Compound	Space group	Theory	Electron-phonon coupling λ
Ti-V-Tc compound TiVTc$_2$	Fm-3m, no. 225	linear response in PBEsol	0.41